Computed values

barium titanate in Amm2, No. 38 / TASK / electron effective mass 0.88 m_e [observed: BaTiO3 (P4mm): electron mass = 6.5 m_e (n-type)]
Ta$_2$V$_3$W in R$\bar{3}$m, No. 166 / r2SCAN / volume 15 Å³/atom
B$_2$S$_2$O$_9$ in C2, No. 5, at 3 GPa / r2SCAN+D3(BJ) / volume 10 Å³/atom
LiAuAl$_2$Se$_4$ in I$\bar{4}$2m, No. 121 / BLYP / calculated band gap 1.1 eV